Calculated properties

crystal	symmetry	functional	γ<sub>surf</sub> [J/m²]
intermetallic HfNbMn<sub>4</sub>Al<sub>2</sub> (100) surface	P4/mmm, no. 123	r2SCAN meta-GGA	1.75